Computed values

| Compound | System | Method | Remark | Result |
|---|---|---|---|---|
| free-standing (111) slab of polar orthorhombic (Pca21) ZrO₂ with 10 cation layers | polar axis c, bare | one-shot HSE06 on r2SCAN+rVV10 orbitals and geometries | this method missed its lab check; the k-mesh can miss a band edge | ionisation energy (from the bulk band edge, polarization's positive face) 6.50 eV; ionisation energy (from the bulk band edge, polarization's negative face) 9.80 eV |
| vacuum-separated HfO₂ (100) slab containing 7 cation planes and constructed from the antipolar orthorhombic structure (space group Pbca) | indexed on a 10.0 × 5.2 × 5.0 Å cell, bare | r2SCAN+rVV10 | the same calculation in HSE06 missed its lab check; the k-mesh can miss a band edge | ionisation energy (from the bulk band edge, face with the higher vacuum level) 7.95 eV; ionisation energy (from the bulk band edge, face with the lower vacuum level) 7.73 eV |
| free-standing (101) slab of polar orthorhombic (Pca21) Hf₀.₅Zr₀.₅O₂ with 8 cation layers | polar axis c, Hf and Zr in alternate planes, at -1.5% biaxial strain, with 1 × (OH⁻ added on the positive face and H⁺ added on the negative face) per 36 Å² cell | HSE06 on r2SCAN+rVV10 geometries | this method missed its lab check; sensitive to the arrangement of H; the k-mesh can miss a band edge | ionisation energy (from the bulk band edge, polarization's positive face) 7.00 eV; ionisation energy (from the bulk band edge, polarization's negative face) 6.90 eV |